Simulation summary

When a nanosheet of InSbSe3 [P3m1] (1-layer) is calculated with r²SCAN+D3(BJ) (remark: doubtful), the ionisation energy is 5.44 eV.
When W3RuIr2 (101) [P4/mmm] (10.7 Å slab) is calculated with TM, the work function is 4.60 eV.
When CaLaCo4P4 [P4/mmm] is calculated with r²SCAN, the net spin moment is 0.30 μ_B/atom.
We ran v2-sregTM on a nanosheet of InBi2Se4 [R-3m] (1-layer) and found that its work function is 4.87 eV.
We ran PET-OMat-S (machine-learned potential) on Sr2Pt3Zn6 [P-62m] (remark: without LO-TO splitting) and found that its top zone-centre optical mode is 200 cm-1.
When a Pt dopant on an Al site (Pt_Al) in RuAl2 [I4/mmm] (substituted fraction x = 1/18) is calculated with r²SCAN, the unit cell dimension a is 3.078 angstrom, the c is 8.769 angstrom, the avg. dopant–NN distance (14 neighbors) is 2.831 angstrom and the relative variation of the volume per atom is 1.035 %.
When Ti2ZnN MAX phase (10-10) (10.3 Å slab) is calculated with r²SCAN, the surface energy is 2.34 J/m2.
When NbCoP (010) [Pnma] (5.4 Å slab) is calculated with r²SCAN, the surface energy is 2.67 J/m2.